Simulation summary

transition state for the gas-phase protolysis reaction SiBr4 + CH3CH(CH3)OH → SiBr3OCH(CH3)2 + HBr, singlet PES
functional: ωB97X-D3(BJ)
d(Si–Br) of the breaking bond: 2.81 Å
MBO of the breaking Si–Br bond: 0.48
d(H–O) of the breaking bond: 1.06 Å
MBO of the breaking H–O bond: 0.63
length of the forming Si–O bond: 1.74 Å
Mayer's bond order for the nascent silicon-oxygen bond: 0.90